DFT results

[DFT (r2SCAN)] hcp Y (space group P6_3/mmc, No. 194), uniaxially strained by -1.5% along [11-20]: mean transverse strain = 0.380 %
[rev-vdW-DF2] MoWSe3Te (space group P3m1, No. 156), uniaxially strained by -1.5% along [1-100]: mean transverse strain = 0.298 %
[DFT (PBEsol)] SiO2 (space group P6_522, No. 179), uniaxially strained by +0.75% along [0001]: mean transverse strain = -0.256 %
[DFT (r2SCAN)] Al8P2As3Sb3 (space group P3m1, No. 156), uniaxially strained by -2.4% along [0001]: mean transverse strain = 0.493 %
[DFT (r2SCAN)] WAl5 (space group P6322), +0.8% uniaxial strain along [0001]: mean transverse strain = -0.150 %
[DFT (PBEsol)] Ti2CN (space group R-3m, No. 166), uniaxially strained by +1.6% along [0001]: mean transverse strain = -0.356 %
[DFT (PBEsol)] WGe2 (space group I4/mmm, No. 139), uniaxially strained by -0.75% along [001]: mean transverse strain = 0.151 %
[DFT (PBE)] Ti2SrBaO6 (space group P4/mmm, No. 123), uniaxially strained by -1.5% along [001]: mean transverse strain = 0.388 %
[DFT (PBEsol)] Co4Rh (space group R-3m, No. 166), uniaxially strained by +1% along [0001]: mean transverse strain = -0.214 %
[DFT (PBE)] Sn6SiO8 (space group P63mc), +1% uniaxial strain along [0001]: mean transverse strain = -0.181 %
[DFT (PBE)] AgAl (space group R-3m), +0.8% uniaxial strain along [0001]: mean transverse strain = -0.238 %
[PBE+D3(BJ)] ZrHfS3Se (space group P3m1, No. 156), uniaxially strained by +2% along [0001]: mean transverse strain = -0.090 %
[DFT (PBEsol)] PbLi8O6 (space group R-3, No. 148), uniaxially strained by -1.6% along [0001]: mean transverse strain = 0.383 %
[DFT (PBEsol)] rh-In2O3, uniaxially strained by +0.75% along [11-20]: mean transverse strain = -0.270 %
[DFT (PBE)] scheelite-type W2LaNaO8 (space group I-4, No. 82), uniaxially strained by +2% along [001]: mean transverse strain = -0.446 %
[DFT (PBE)] Ti4GaC2Bi (space group P-6m2), -0.75% uniaxial strain along [0001]: mean transverse strain = 0.122 %